Calculated properties

Ag substituting for Au in Au2ZnGa2 [P63/mmc] (1 in 12) was studied in r2SCAN, where its lattice parameter along the a axis equals 4.039 Å, its c equals 13.18 Å, its average distance from the dopant site to its 8 nearest neighbors equals 2.684 Å and its change in average atomic volume equals 0.122 %.
S incorporated on the O sublattice (S_O) (site 2 of 3) in TeO₂ [#46] (1 in 32) was studied in PBEsol, where its lattice parameter along the a axis equals 6.884 Å, its b lattice parameter equals 13.21 Å, its c equals 4.537 Å, its average distance from the dopant site to its 2 nearest neighbors equals 2.468 Å and its change in average atomic volume equals 5.074 %.
Within r2SCAN, S incorporated on the O sublattice (S_O) (4-fold site) in post-perovskite CaIrO₃ (1 in 18) is found to have a lattice parameter along the a axis of 3.181 Å, a b lattice parameter of 9.916 Å, a c of 7.442 Å, an average distance from the dopant site to its 2 nearest neighbors of 2.126 Å and a change in average atomic volume of 4.261 %.
TaMoS₃Se [#160] was studied in r²SCAN+D3(BJ), where its lattice parameter along the a axis equals 3.282 Å and its c equals 36.85 Å.
Within r2SCAN, Pb substituting for In in InAl7As8 [Pmm2] (1 in 4) is found to have a lattice parameter along the a axis of 4.053 Å, a b lattice parameter of 8.129 Å, a c of 11.49 Å, an average distance from the dopant site to its 4 nearest neighbors of 2.747 Å and a change in average atomic volume of 0.646 %.
As substituting for Sb in Cu3SbSe4 [P-43m] (1 in 4) was studied in r2SCAN, where its lattice parameter along the a axis equals 5.632 Å, its average distance from the dopant site to its 4 nearest neighbors equals 2.487 Å and its change in average atomic volume equals -1.373 %.
Measurements on NaH (Fm-3m) find a = 4.89 Å (rock salt) and a density of 1.39 g/cm³ (298 K). Within r2SCAN, B1 NaH is found to have a lattice parameter along the a axis of 4.782 Å, a crystallographic density D_x of 1.458 g/cm³, an average nearest-neighbor distance ⟨d_NN⟩ of 2.391 Å and a minimum atomic pair distance r_min of 2.391 Å.
Ti₂Ru [#63] was studied in r2SCAN, where its lattice parameter along the a axis equals 3.093 Å, its b lattice parameter equals 13.30 Å and its c equals 4.431 Å.
Within PBEsol, Ba₂AgZn₃Sb₄ [#115] is found to have a lattice parameter along the a axis of 4.972 Å and a c of 10.37 Å.
La2AgSi2 [P4/mbm] was studied in r2SCAN, where its lattice parameter along the a axis equals 7.383 Å and its c equals 4.509 Å.
Within PBEsol, Co2Ni [I4/mmm] is found to have a lattice parameter along the a axis of 2.445 Å, a c of 10.42 Å, a crystallographic density D_x of 9.416 g/cm³, an average nearest-neighbor distance ⟨d_NN⟩ of 2.436 Å and a minimum atomic pair distance r_min of 2.431 Å.
Within HSE06, Sc₂Ga₂GeO₈ [#12] is found to have a lattice parameter along the a axis of 11.44 Å, a b lattice parameter of 3.005 Å and a c of 9.881 Å.